Simulation summary

When Cu2ClBr (space group No. 156) (biaxially strained by +1.6% in the (0001) plane) is calculated with DFT-PBE, the lattice constant a is 4.006 Å, the lattice parameter c is 19.24 Å, the density is 4.516 g cm⁻³, the average nearest-neighbour interatomic distance is 2.407 Å, the shortest Cu–X distance (X in the first shell) is 2.350 Å and the longest center-to-vertex distance in the Cu coordination polyhedron is 2.507 Å.